{"formula": "YTi2Ga2", "sg": "I4/mmm", "xc": "DFT (r2SCAN)", "bare Drude plasma energy [eV]": 3.29, "minimum unscreened ħω_p over polarizations [eV]": 2.85, "lowest bulk plasmon energy [eV]": 14.96, "percentage of solar radiation absorbed by an opaque slab [%]": 46, "visible light transmission (VLT) through a 10 nm film [%]": 32, "width of the hyperbolic frequency range [eV]": 0.00}
{"formula": "La4SnAs2S", "sg": "P2/m", "xc": "r²SCAN+rVV10", "N(EF) including spin-orbit coupling [per eV per atom]": 0.19}
{"formula": "KSnVSe4", "sg": "Pm", "xc": "r²SCAN+rVV10", "energy above the convex hull [meV per atom]": 17, "energy of cohesion [eV per atom]": 3.78, "ρ [g/cc]": 4.47, "energy of formation including the spin-orbit interaction [eV per atom]": -0.897}
{"formula": "Ti6NbMn2", "sg": "C2/m", "xc": "DFT (r2SCAN)", "450 nm reflectance [%]": 58, "550 nm reflectance [%]": 57, "633 nm reflectance [%]": 58, "650 nm reflectance [%]": 58}
{"formula": "Ca2AgGa3", "sg": "Cm", "xc": "DFT (r2SCAN)", "optical dielectric constant (real part, 633 nm)": -0.40, "imaginary relative permittivity (2nk) at 633 nm": 23}
{"formula": "BaNbRhAs2", "sg": "I-4m2", "xc": "DFT (r2SCAN)", "DOS at EF [per eV per atom]": 0.57}
{"formula": "BaIr4In2Sn4", "sg": "I-42m", "xc": "DFT (r2SCAN)", "shear modulus μ [GPa]": 71.7, "Young's modulus E [GPa]": 180, "Poisson coefficient": 0.25, "ρ [g/cc]": 10.9, "inverse volume compressibility [GPa]": 121, "universal anisotropy": 0.19}
{"formula": "In2Sn5Bi2", "sg": "C2/m", "xc": "r²SCAN+rVV10", "position of the reflectivity dip [nm]": 710, "minimum reflectance of the dip [%]": 78}
{"formula": "RbSrHoBr6", "sg": "P-31c", "xc": "r²SCAN+rVV10", "splitting of the top two valence bands [eV]": 0.00}
{"formula": "C7H9N3O2", "sg": "P-1", "xc": "r²SCAN+rVV10", "average Bader volume per C atom [Å^3]": 9.6, "average Bader volume per H atom [Å^3]": 4.6, "average Bader volume per O atom [Å^3]": 18.6, "average Bader volume per N atom [Å^3]": 13.7}
{"formula": "TiCo3B2", "sg": "P6/mmm", "xc": "DFT (r2SCAN)", "shear modulus μ [GPa]": 150, "Young's modulus E [GPa]": 378, "Poisson coefficient": 0.26, "ρ [g/cc]": 7.10, "inverse volume compressibility [GPa]": 260, "universal anisotropy": 0.46}
{"formula": "Au4InBi2Sb", "sg": "I4/mmm", "xc": "r²SCAN+rVV10", "N(EF) including spin-orbit coupling [per eV per atom]": 0.44}
{"formula": "C6H17Cl3GeO2P2", "sg": "P-1", "xc": "r²SCAN+rVV10", "density of states effective mass for electrons [m₀]": 6.0, "electron effective density of states (Nc) at 300 K [cm⁻³]": 3.7e+20, "ΔE to next CB [eV]": 0.25, "mh* [m₀]": 48, "effective hole mass for density of states calculations [m₀]": 13, "effective valence band density of states (300 K) [cm⁻³]": 1.2e+21}
{"formula": "LaAuPb", "sg": "P63/mmc", "xc": "DFT (r2SCAN)", "400–700 nm absorption cross section per volume of a sphere in water in the small-particle limit [μm²/μm³]": 17, "700–1350 nm absorption cross section per volume of a sphere in water in the small-particle limit [μm²/μm³]": 5.3}
{"formula": "CsAmSe2", "sg": "P63/mmc", "xc": "r²SCAN+rVV10", "minimum americium–selenium bond distance d_min [Å]": 2.94, "minimum cesium–selenium bond distance d_min [Å]": 3.59}
{"formula": "Ba2FeSnO6", "sg": "Fm-3m", "xc": "r²SCAN+U", "magnetic moment per atom [μB per atom]": 0.40}
{"formula": "NiPt2Zn", "sg": "Cmmm", "xc": "DFT (r2SCAN)", "average interband dielectric loss factor ε″ over the 800–2500 nm band": 38}
{"formula": "Ti5Pd4In", "sg": "Pmmm", "xc": "DFT (r2SCAN)", "occupation n_5p per In atom": 2.6, "barycentre of the filled part of the In 5p band referenced to the Fermi energy [eV]": -3.13}
{"formula": "Y4PdAl12", "sg": "Im-3m", "xc": "DFT (r2SCAN)", "position of the reflectivity dip [nm]": 420, "minimum reflectance of the dip [%]": 56}
{"formula": "CsRb2HfBr8", "sg": "P2/m", "xc": "r²SCAN+rVV10", "DOS at EF [per eV per atom]": 0.047}
{"formula": "VSb3(PO4)4", "sg": "Pm", "xc": "r²SCAN+U", "avg. spin mag. moment per V (own + induced) [Bohr magnetons]": 2}
{"formula": "K3ErY2Se6", "sg": "C2/m", "xc": "r²SCAN+rVV10", "me*[100] [m₀]": 0.47, "electron effective mass along the b axis [m₀]": 0.47, "effective mass of electrons along the ab-plane normal [m₀]": 0.73}
{"formula": "VMoB2", "sg": "Amm2", "xc": "DFT (r2SCAN)", "elastic tensor component C11 [GPa]": 614, "elastic tensor component C12 [GPa]": 168, "elastic tensor component C13 [GPa]": 155, "elastic tensor component C22 [GPa]": 542, "elastic tensor component C23 [GPa]": 183, "elastic tensor component C33 [GPa]": 602}
{"formula": "Ce2AmN3", "sg": "Immm", "xc": "DFT (r2SCAN)", "magnetic moment per atom [μB per atom]": 0.00}